Calculated properties

r2SCAN+D3(BJ) gives a neutral P-on-In antisite (site 2 of 3) in In2AlP3 (C222) (48-atom cell) a computed largest gap near E_F of 1.067 eV and a computed gap between the highest occupied and lowest unoccupied levels of 0.526 eV.

DFT-PBEsol predicts that the (100) surface of TiPtPdAu (I-4m2) (7.9 Å film) has a surface formation energy of 2.2 J m-2.

DFT-PBEsol gives As2MoSc6 (P-62m, No. 189) a c33 of 115.6 GPa, a c44 of 64.05 GPa, a ν_H of 0.268, a polycrystalline longitudinal sound velocity of 5.564 km/s, a polycrystalline shear wave velocity of 3.133 km/s and a Debye temperature derived from elastic moduli of 382.6 K.

hybrid DFT (HSE06) predicts that the (100) surface of Ti4NbGa3 (I4/mcm) (10.1 Å film) has a workfunction of 4.0 eV.

DFT (r2SCAN) gives the (001) surface of FrTe2V (C2/c, No. 15) (5.6 Å thick) a total magnetic moment per atom of 0.5 μ_B/atom.

hybrid DFT (HSE06) gives the (11-20) surface of GaSiO3 (P-31m) (9.4 Å film) a surface formation energy of 1.2 J m-2.

MACE-MPA-0 (machine-learned potential) gives a substitutional Co impurity at the Pt site (Co_Pt) (next to 5 Pt, 8 Sc and 1 Zn) in Pt4Sc5Zn (P4/mmm, No. 123) (1/16 substitution) an energy of substitution of 1.7 eV.

DFT-PBEsol predicts that the (111) surface of Br6Rb2Zr (Fm-3m, No. 225) (12.3 Å thick) has a surface formation energy of 0.1 J m-2.